Calculated properties

| Crystal | Space group | Case | Method | Remark | Surface energy σ [J/m^2] |
|---|---|---|---|---|---|
| Fe3Co8Si5 | Pm-3m, no. 221 | (211)-oriented surface | r²SCAN | - | 2.4 |
| AgGaOS | P21/c | (210) surface | r²SCAN | perhaps lowered by a distortion | 0.4 |